First-principles data

[HISS] Si dangling bond (backed by two Si and one Ge) with added H near the interface of nitrided SiO2 on Si0.75Ge0.25(110) strained to Si, in the Si0.75Ge0.25, 1.0 Å away from interface 2 (remark: one site in one model; shallow levels aren't counted; a lower structure may be missing): equilibrium defect charge state across the full band gap of Si0.75Ge0.25 = 0.00 e